Simulation summary

| compound | symmetry | system | theory | remark | result |
|---|---|---|---|---|---|
| IGZO | P2/m | Se_O, Ga and Zn ordered in rows, charge +3, spin 1/2, on the O site with 1 Ga and 3 In at a mean 2.15 Å, about C1 symmetry, nucleus: Se with 1 O at 1.84 Å, 2 In at 2.50 to 2.89 Å and 1 Ga at 2.63 Å, part of the defect and with the most spin | HSE06 hybrid DFT | this charge is never the stable one | Voronoi atomic spin population ρ 0.461 electrons; atomic s spin population ρs (PAW sphere) 0.029 electrons; local p-channel spin population (PAW-sphere projection) 0.291 electrons; d contribution to the site's PAW-sphere spin magnetisation 0.006 electrons |
| HfO2 | Pca21 | Si on Hf's site, charge +1, spin 1/2, about C1 symmetry, nucleus: Si with 6 O at 1.78 to 1.87 Å, part of the defect, 1.78 Å from the atom with the most spin | HSE06 hybrid DFT | the electron may be partly the host's own | Voronoi atomic spin population ρ -0.013 electrons; atomic s spin population ρs (PAW sphere) -0.004 electrons; local p-channel spin population (PAW-sphere projection) -0.008 electrons; d contribution to the site's PAW-sphere spin magnetisation -0.003 electrons |
| beta-silicon nitride | - | Ti_i, charge 0, spin 1, about Ci symmetry, nucleus: Si with 4 N at 1.72 to 1.75 Å, 2.8 Å from the atom with the most spin, mean of 2 alike | DD-PBE0 on HSE06 geometries | this charge is never the stable one | Voronoi atomic spin population ρ 0.027 electrons |
| monoclinic ZrO2 | P21/c | interstitial Zr, charge +1, spin 1/2, about C1 symmetry, nucleus: Zr with 7 O at 2.06 to 2.33 Å and 1 Zr at 2.57 Å, 2.57 Å from the atom with the most spin | HSE06 hybrid DFT | - | Voronoi atomic spin population ρ 0.055 electrons; atomic s spin population ρs (PAW sphere) 0.004 electrons; d contribution to the site's PAW-sphere spin magnetisation 0.042 electrons |
| 3C-silicon carbide | F-43m | V_Si, 3C polytype, charge -1, spin 3/2, about Td symmetry, nucleus: Si with 4 C at 1.89 Å, 3.46 Å from the atom with the most spin, mean of 12 alike | DD-PBE0 on HSE06 geometries | - | Voronoi atomic spin population ρ -0.001 electrons |
| diamond cubic silicon | - | Ge_Si-Co_i, charge +1, spin 1, about C2v symmetry, nucleus: Co with 9 Si at 2.42 to 2.75 Å and 1 Ge at 2.77 Å, part of the defect and with the most spin | HSE06 hybrid DFT | - | Voronoi atomic spin population ρ 1.812 electrons; atomic s spin population ρs (PAW sphere) 0.009 electrons; local p-channel spin population (PAW-sphere projection) 0.009 electrons; d contribution to the site's PAW-sphere spin magnetisation 1.799 electrons |
| rutile stannic oxide | P42/mnm | Si_Sn, charge +1, spin 1/2, about C2v symmetry, nucleus: Sn with 6 O at 2.03 to 2.24 Å, 2.24 Å from the atom with the most spin, mean of 2 alike | r2SCAN on HSE06 geometries | - | Voronoi atomic spin population ρ -0.007 electrons |
| alpha-quartz silicon dioxide | - | C_Si-Cu_i, charge +2, spin 1/2, about C1 symmetry, nucleus: Cu with 3 O at 1.80 to 2.14 Å and 1 Si at 2.61 Å, part of the defect and with the most spin | DD-PBE0 on HSE06 geometries | - | Voronoi atomic spin population ρ 0.834 electrons |